Computed values

Calculations on a F dopant on an O site (F_O) (site 4 of 4) in monoclinic HfO4Zr (Pc, no. 7) (on 1 of 16 sublattice sites) with SevenNet-l3i5 (machine-learned potential) yield a ΔE_sub of 0.5 eV.

With LDA, we obtain for a Zn dopant on an In site (Zn_In) (site 3 of 3) in trigonal Al2GaIn3N6 (P3m1, no. 156) (on 1 of 9 sublattice sites) (remark: doubtful: it includes the strain energy of another functional's geometry) a ΔE_sub of 0.5 eV.

Calculations on a Hf dopant on a Bi site (Hf_Bi) (site 2 of 3) in rhombohedral Bi3SbTe6 (R3m, no. 160) (on 1 of 12 sublattice sites) with rev-vdW-DF2 (remark: doubtful: it includes the strain energy of another functional's geometry) yield a ΔE_sub of -0.9 eV.

With LDA, we obtain for a substitutional N atom (N_C) in rhombohedral graphite (C) (on 1 of 32 sublattice sites) (remark: doubtful: it includes the strain energy of another functional's geometry) a ΔE_sub of 0.2 eV.

With SevenNet-l3i5 (machine-learned potential), we obtain for a S dopant on a N site (S_N) (next to 3 Al and 3 Sc) in trigonal AlN3ScY (P3m1, no. 156) (on 1 of 12 sublattice sites) a ΔE_sub of 0.4 eV.

With r²SCAN, we obtain for a Bi dopant on a Sn site (Bi_Sn) in rhombohedral HfS8Sn3 (R-3m, no. 166) (on 1 of 6 sublattice sites) a ΔE_sub of 1.2 eV.

With GGA-PBE, we obtain for Ga substituting for Cd (site 4 of 4) in MgCd4Se3Te2 (Cm) (1 in 12) (remark: doubtful: it includes the strain energy of another functional's geometry) a ΔE_sub of 0.8 eV.

Calculations on a Cd dopant on a Sb site (Cd_Sb) (site 2 of 2) in beta-Sb2Te3 (on 1 of 12 sublattice sites) with GGA-PBEsol yield a ΔE_sub of -0.4 eV.

Calculations on a Sn dopant on an In site (Sn_In) in cubic AsIn4Sb3 (P-43m, no. 215) (on 1 of 16 sublattice sites) with PBE+rVV10L (remark: doubtful: it includes the strain energy of another functional's geometry) yield a ΔE_sub of 0.3 eV.

With GGA-PBE, we obtain for a Sb dopant on a Zr site (Sb_Zr) in tetragonal BaHfO6SrZr (P4/mmm, no. 123) (on 1 of 4 sublattice sites) (remark: doubtful: it includes the strain energy of another functional's geometry) a ΔE_sub of 7.8 eV.

Calculations on a Sb dopant on an As site (Sb_As) in orthorhombic AsNbPTa (Imm2, no. 44) (on 1 of 9 sublattice sites) with PET-OMAD-S (machine-learned potential) yield a ΔE_sub of 1.5 eV.

Calculations on a N dopant on a C site (N_C) (site 1 of 2) in monoclinic C3HfTa2 (C2/m, no. 12) (on 1 of 15 sublattice sites) with r²SCAN yield a ΔE_sub of -1.1 eV.